We ran RPBE on r2SCAN geometries on vacancy-mediated Au diffusion in RhSi [Pnma, #62] (on Si's site, paired with a vacancy of Si, axes b < a < c) (remark: the same calculation in r2SCAN missed its lab check) and found that its activation energy of diffusion at a fixed vacancy concentration is 0.25 eV. We ran r2SCAN+rVV10 on the band of the Ir-H stretch of IrH bonded to 9 Ir (one mode per cell) at the reacting site after the step Pt(MeCp)Me3 → C9H15Pt* + H* (Pt(MeCp)Me3 dissociates at a C-H bond of the ring's methyl) on Ir(111) surface with a (2×2) overlayer of O in fcc hollows at 0.25 ML coverage (1.0 nm² cell) (remark: such values missed their lab check in r2SCAN+rVV10; the product may have lower forms) and found that its harmonic vibrational frequency is 2188 cm⁻¹, its anharmonic vibrational frequency in the Morse approximation is 2104 cm⁻¹ and its harmonic wavenumber after deuteration (H → D) is 1551 cm⁻¹.